When a sheet of Sb2Te3 in R-3m (3 layers) is calculated with r2SCAN+rVV10, the ionization energy is 4.6 eV. When the (110) B1 AlN surface (4.3 Å film) is calculated with hybrid DFT (HSE06), the ionization energy is 5.1 eV. In experiments on AlN (P63mc), the ionisation energy is 9.5 eV (air-exposed epitaxial film, unchanged after sputter and anneal, synchrotron ARUPS). When a (110) film of AlAs (about 8 Å thick, with Sb for the outermost As) is calculated with BLYP, the ionization energy is 4.5 eV. When the (110) β-GaN surface (8.0 Å film) is calculated with HSE06@PBE (remark: doubtful: the step to a band edge, which was taken from another method's bands, may not hold here), the ionization energy is 6.6 eV. When GaN (P63mc) is measured, the ionisation energy is 7.5 eV (p-type; sum of electron affinity and band gap). We ran DFT (LDA) on the (11-20) CdHg2S3 surface in P3m1, No. 156 (8.3 Å film) and found that its ionization energy is 5.8 eV. When the (0001) surface of α-quartz SiO2 in P3221 (9.1 Å film) is calculated with HSE06@PBE, the ionization energy is 9.8 eV. In the lab, SiO2 (amorphous) shows an ionisation energy of 9.4 eV. We ran HSE03 on a (100) film of Li2VAlO4 (about 10 Å thick (on the ordered crystal's own axes), with Co for the outermost V) and found that its ionization energy is 4.3 eV. When a sheet of 1T-PtSe2 in P-3m1, No. 164 (2 layers) is calculated with PBE+D3(BJ), the ionization energy is 4.8 eV.